Calculated properties

a-InGaZnO₄, In atom (bonded to 5 O; 3.82 Å from the defect) at interstitial H (charge -1; as H on metal; nearest metals Zn at 1.6 Å, Zn at 1.8 Å, In at 2.7 Å, In at 2.7 Å and Zn at 3.2 Å) by HSE06 on r2SCAN geometries (remark: such values missed their lab check, which had only other elements; a learned potential made the glass; usually not the lowest form at this charge; includes a lasting rearrangement of the glass) → QCC C_Q for In-115 270 MHz
the gas-phase dissociative ionization e⁻ + Se(OH)(OMe) → Se(OMe) + OH⁺ + 2 e⁻ by B2GP-PLYP-D3(BJ)//ωB97X-D3(BJ) (remark: not checked against measurements) → thermodynamic threshold (T = 0 K) 15.73 eV
SiHF₂* ⟶ SiHF* + F* at the Ni-terminated (100) facet of δ-phase Ni₂Si (lattice constants b < a < c) by rev-vdW-DF2 (remark: not checked against measurements) → energy of reaction with all species adsorbed separately 0.70 eV
TiO₂ in the rutile structure with Ti partially replaced by Al and Ta (1 and 1, respectively, in 8 formula units), fully strained single-domain (101) epilayer on IrO₂, lowest-energy configuration sampled, SG P1, axes as in ideal rutile, at 0 K and constant strain by r2SCAN+rVV10 with PBEsol's Born charges and ε∞ (remark: this method missed its lab check; for one orientation of the dopants; r2SCAN+rVV10 missed a lab check of how strain shifts anatase's soft mode; undoped rutile TiO2 comes out much too soft) → out-of-plane induced polarization at 1 MV/cm (softer sense) 9.68 μC/cm2, stored energy density U (E = 1 MV/cm, out of plane, softer polarity) 4.87 J/cm³